CoSi (space group Fm-3m, #225)
functional: LDA
remark: doubtful: it includes the strain energy of another functional's geometry
ΔE relative to P213: 762.8 meV/atom

fluorite-type SiO2 (space group Fm-3m)
functional: BKS (force field)
ΔE relative to P213: 741.5 meV/atom

RuSi (space group P6_3/mmc, #194)
functional: PW91
remark: doubtful: it includes the strain energy of another functional's geometry
ΔE relative to P213: 218.3 meV/atom